crystal, space group, case, method, average lateral strain [%]
tetragonal Mn2Co3Ni3 intermetallic, P-4m2, -1% strain applied along the [001] axis, PBE, 0.372
trigonal ordered Ge0.25Si0.75O2, P3, +1.6% strain applied along the [0001] axis, PBEsol, -0.616
Sr2NbTiO6, P4/mmm, +2% uniaxial strain along [001], PBE, -0.403
tetragonal SnHfGe2O8, I-4, +1.6% strain applied along the [001] axis, PBEsol, -0.357
trigonal CsScMo2O8 (cesium scandium molybdate), P-3m1, +1% strain applied along the [1-100] axis, PBE, -0.355
ZnO (zinc oxide), -, -0.5% strain applied along the [11-20] axis, PBEsol, 0.185
InGa2N3, P63mc, +1% uniaxial strain along [11-20], r2SCAN, -0.264
BaSrTi2O6, P4/mmm, -0.5% uniaxial strain along [001], PBE, 0.127